compound; symmetry; system; functional; result
orthorhombic barium metaniobate; C222_1; -; r2SCAN meta-GGA; "RMS atomic displacement (O, a axis, 298 K) 0.085 Å; rms displacement u_rms of O along [010] at T = 298 K 0.088 Å; O c-axis RMS displacement at 298 K 0.091 Å"
TaBi3O7; C222_1; CB electrons; r2SCAN + spin-orbit coupling; "Seebeck coefficient S at T = 600 K and doping concentration 1e+18 cm⁻³ -716 μV/K; Seebeck coefficient S at T = 600 K and doping concentration 1e+19 cm⁻³ -518 μV/K; Seebeck coefficient S at T = 600 K and doping concentration 1e+20 cm⁻³ -321 μV/K; Seebeck coefficient S at T = 600 K and doping concentration 1e+21 cm⁻³ -130 μV/K"